{"compound": "HF-induced splitting of AlCl2(H2O)-PH2 (AlP model cluster) at its Al–P bond under aqueous conditions", "system": "3 further explicit waters, etchant at 1 mol/L, a path on which the metal first binds the new group", "method": "ωB97M-V/SMD//B3LYP-D4", "remark": "this method missed its lab check; includes the metal's uptake of water; the metal may hold too few waters", "product complex (PC) electronic energy relative to infinitely separated reactants [kJ/mol]": -162.4}
{"compound": "H3O⁺-promoted hydrolysis of the Si–N bond of the Si3N4 model cluster SiF3-N(SiH3)2 in water", "system": "1 further explicit water, etchant at 1 mol/L, associative path", "method": "ωB97M-V/SMD//B3LYP-D4", "remark": "this method missed its lab check; with so few waters the separated reactants lie too high, so the etchant seems too reactive", "product complex (PC) electronic energy relative to infinitely separated reactants [kJ/mol]": -68.6}
{"compound": "the aqueous cleavage of the Ti-O bond of TiF3-OSi(OH)3 (a cluster model of a silicate of Ti) by H3PO4", "system": "3 further explicit waters, etchant at 1 mol/L, a path on which the metal first binds the new group", "method": "ωB97M-V/SMD//B3LYP-D4", "remark": "this method missed its lab check; includes the metal's uptake of water; the metal may hold too few waters; forms with a further bridge, which can be much lower, were left out", "product complex (PC) electronic energy relative to infinitely separated reactants [kJ/mol]": -125.2}
{"compound": "NH2O⁻-mediated Ge–Si bond scission in the SiGe model cluster GeH2(OH)-SiH3 in water", "system": "3 further explicit waters, etchant at 1 mol/L, associative path", "method": "ωB97M-V/SMD//B3LYP-D4", "remark": "this method missed its lab check", "product complex (PC) electronic energy relative to infinitely separated reactants [kJ/mol]": -61.1}
{"compound": "Si(CH3)F2–OSiH3 + H3O⁺(aq) (Si–O acid hydrolysis, low-k OSG cluster model)", "system": "3 further explicit waters, etchant at 1 mol/L, associative path", "method": "ωB97M-V/SMD//B3LYP-D4", "remark": "this method missed its lab check; probably too high, as the hydronium must stay beside the bond", "product complex (PC) electronic energy relative to infinitely separated reactants [kJ/mol]": -6.4}
{"compound": "aqueous cleavage of the Si-O bond of SiF-O at a corner of the prism Si6O9, on the edge between its two triangles, whose other corners bear H (a cluster model of SiO2) by F⁻", "system": "3 further explicit waters, etchant at 1 mol/L, associative path", "method": "ωB97M-V/SMD//B3LYP-D4", "remark": "this method missed its lab check", "product complex (PC) electronic energy relative to infinitely separated reactants [kJ/mol]": -82.0}
{"compound": "Si-Ge bond-breaking step in wet etching of SiGe (modeled by the SiH2(GeH3)-GeH3 cluster) by liquid water", "system": "6 further explicit waters, in pure water, associative path", "method": "ωB97M-V/SMD//B3LYP-D4", "remark": "this method missed its lab check", "product complex (PC) electronic energy relative to infinitely separated reactants [kJ/mol]": -66.9}
{"compound": "combined attack of H3PO4 and H3O⁺ on a Si(OH)F2-OSiH3 cluster representing SiO2 with Si–O bond rupture in aqueous medium", "system": "3 further explicit waters, etchant at 1 mol/L, its parts already together, associative path", "method": "ωB97M-V/SMD//B3LYP-D4", "remark": "this method missed its lab check", "product complex (PC) electronic energy relative to infinitely separated reactants [kJ/mol]": -26.2}
{"compound": "aqueous Si–N cleavage of the Si(OH)3-NHSi(OH)3 cluster model of SiN_x with water as the reactant and NH3 as the promoter", "system": "3 further explicit waters, etchant at 1 mol/L, associative path", "method": "ωB97M-V/SMD//B3LYP-D4", "remark": "this method missed its lab check", "product complex (PC) electronic energy relative to infinitely separated reactants [kJ/mol]": -101.9}
{"compound": "Si–O bond breaking in SiF3-OTi(OH)3 (a cluster representing titanium silicate) via H3O⁺-assisted hydrolysis in water", "system": "3 further explicit waters, etchant at 1 mol/L, associative path", "method": "ωB97M-V/SMD//B3LYP-D4", "remark": "this method missed its lab check; includes the metal's uptake of water; the metal may hold too few waters; forms with a further bridge, which can be much lower, were left out", "product complex (PC) electronic energy relative to infinitely separated reactants [kJ/mol]": -91.6}
{"compound": "Si–O bond-breaking reaction of the SiO2 model cluster Si(OSiH3)(OH)2-OH with HF and H3PO4 in water", "system": "3 further explicit waters, etchant at 1 mol/L, its parts already together, associative path", "method": "ωB97M-V/SMD//B3LYP-D4", "remark": "this method missed its lab check", "product complex (PC) electronic energy relative to infinitely separated reactants [kJ/mol]": -65.2}
{"compound": "neutral hydrolysis of the Zr–N bond of Zr(OH)3-NH2 (a model cluster for the oxidized zirconium nitride surface) in water", "system": "3 further explicit waters, in pure water, hydrolysis", "method": "ωB97M-V/SMD//B3LYP-D4", "remark": "this method missed its lab check; includes the metal's uptake of water; the metal may hold too few waters", "product complex (PC) electronic energy relative to infinitely separated reactants [kJ/mol]": -133.7}